DFT results

crystal & symmetry & case & method & remark & isotropic hyperfine coupling constant of ¹⁷⁷Hf [MHz] & dipolar ¹⁷⁷Hf hyperfine coupling constant T (A∥ = a$_{iso}$ + 2T) [MHz] \\
\hline
baddeleyite-type HfO$_{2}$ & - & sulfur replacing oxygen complexed with tantalum replacing hafnium, charge 0, spin 1/2, on the O site with 3 Hf at a mean 2.08 Å, about C1 symmetry, nucleus: Hf with 7 O at 2.04 to 2.23 Å, 3.49 Å from the atom with the most spin & DD-PBE0 on HSE06 geometries & hardly checked against measurements for such a metal; the isotropic part lacks core polarization & 13.6 & -0.44 \\
HfZrO$_{4}$ & Pc & aluminum replacing hafnium complexed with hydrogen in an interstitial position, polar orthorhombic phase, Hf and Zr in alternate (001) planes, charge +1, spin 1/2, about C1 symmetry, nucleus: Hf with 7 O at 2.08 to 2.22 Å, 2.13 Å from the atom with the most spin & DD-PBE0 on HSE06 geometries & a lower, rearranged state exists; the isotropic part lacks core polarization & -22.5 & -0.71 \\